Computed values

When the reaction CH3C(O)2CHC(CH2)O* → CH3C(O)2CHC(CH)O* + H* on Mo(110) is calculated with harmonic transition-state theory on rev-vdW-DF2 (remark: this method missed its lab check on barriers), the log10 of the forward rate constant in s⁻¹ (200 °C) is 6.8, the log10 of the forward rate constant in s⁻¹ (300 °C) is 7.9, the log10 of the forward rate constant in s⁻¹ (400 °C) is 8.7 and the log10 of the backward rate constant in s⁻¹ (300 °C, per site at unit coverages) is 4.3.
When the reaction Ru(C2H5)Cp(CO)2* + O* → Ru(CH3CH)Cp(CO)2* + OH* on Ru(0001) is calculated with harmonic transition-state theory on RPBE//rev-vdW-DF2, the log10 of the forward rate constant in s⁻¹ (200 °C, per site at unit coverages) is -0.7, the log10 of the forward rate constant in s⁻¹ (300 °C, per site at unit coverages) is 1.7, the log10 of the forward rate constant in s⁻¹ (400 °C, per site at unit coverages) is 3.4 and the log10 of the backward rate constant in s⁻¹ (300 °C, per site at unit coverages) is 3.8.